Computed values

Task: estimate the r²SCAN result for CrFe2Al in F-43m.
Answer: elastic-constant Debye temperature T_D 491.2 K

Task: estimate the HSE result for TaWIrPt5 intermetallic in Amm2, orthorhombic.
Answer: elastic-constant Debye temperature T_D 318.3 K

Q: What does HISS give for Sr2Te3 in P-1?
A: The elastic-constant Debye temperature T_D is 163.0 K.

Task: estimate the GGA-PBEsol result for ZnCdLa2Sb2O2 in P-4m2, tetragonal.
Answer: elastic-constant Debye temperature T_D 220.8 K